CdCl8Li3Tl3 [R-3m, no. 166] by r2SCAN+rVV10 → enthalpy of formation -1.58 eV per atom
Mg2TiIr5Si2 [P4/mbm] by r2SCAN → enthalpy of formation -0.68 eV per atom